Computed values

According to AM05, Mg₃B₅C (space group No. 38) (under biaxial strain of +2.4% in the (010) plane, other dimensions fixed) has a D(E) averaged from about 0.2 eV below to about 0.2 eV above EF of 0.163 states/eV per atom.
According to r²SCAN, HfZrNb₂N₄ (space group No. 25) ((001) plane strained biaxially by +1%) has a D(E) averaged from about 0.2 eV below to about 0.2 eV above EF of 0.419 states/eV per atom, a strain energy of 4.189 meV per atom and an average of the two in-plane principal stresses (tension taken as positive) of 6.098 GPa.